MgIn2SiP4 (No. 31), gap: HSE06, wavelength: 589, thickness: 500 | r²SCAN with independent particles and HSE06's gap, at 589 nm | index of refraction at λ = 589 nm (if hν is below the direct bandgap) 3.18 | double refraction at 589 nm (if that is longer than the direct-gap wavelength) 0.077